Crystal & Space group & System & Theory & Result \\
\hline
Ru$_3$Ir & Imm2 & (100) face, 5.4 Å film & r²SCAN & density of states within about 0.2 eV of the Fermi level 1.394 states/eV per atom \\
Ba$_4$AgAuO$_4$F$_2$ & C2/m & - & GGA-PBEsol & static dielectric constant 12.9 \\
strontium metatantalate (SrTa$_2$O$_6$) & P$\bar{3}$1m & - & HSE & lattice constant a 5.309 Å; lattice constant c 5.336 Å; density 6.953 g/cm³; mean distance to the nearest neighbour 2.048 Å; shortest distance between two atoms 1.983 Å \\
Ru2AlSi & P4/mmm & Ir substituting for Ru, 1 in 16 & r²SCAN & substitution energy -0.52 eV \\
TiBiSe$_2$ & P$\bar{6}$m2 & (11$\bar{2}$0) face, 5.2 Å film & GGA-PBEsol & surface energy 0.62 J/m2 \\
HfZrMoN$_3$ & P$\bar{6}$m2 & Ti-on-Zr substitution (site 1 of 2), 1 in 8 & GGA-PBEsol & density of states within about 0.4 eV of the Fermi level 0.533 states/eV per atom \\
Ru$_2$B$_3$ & P6$_3$/mmc & O-on-B substitution (6-fold site), 1 in 24 & r²SCAN & substitution energy 2.19 eV \\
TiRuAgAl & I$\bar{4}$m2 & (100) face, 5.6 Å film & HSEsol & density of states within about 0.2 eV of the Fermi level 0.424 states/eV per atom \\
Ag$_8$Al & I4/mmm & - & AM05 & density of states within about 0.4 eV of the Fermi level 0.284 states/eV per atom \\
In3Al3N4P2 & P1 & neutral Al vacancy (site 2 of 3), 24-atom cell & LAK & net spin moment of the cell 1 μB; largest spin moment on one atom 0.290 μB \\
LaIrAl$_3$ & - & slab model of the (100) surface, about 9 Å thick, with Ga for the outermost Al & GGA-PBEsol & work function 3.89 eV \\
ZrHf$_2$Se$_5$S & Cm & - & r2SCAN+D3(BJ) & mean distance from Se to its 3 nearest neighbours 2.671 Å; mean distance from S to its 3 nearest neighbours 2.543 Å \\